Simulation summary

Formula & Space group & System & Theory & net magnetization [μ_B/atom] \\
\hline
rhombohedral Ru$_{2}$BiLaO$_{6}$ & R32, no. 155 & pressure: 7.5 GPa & LAK & 0.20 \\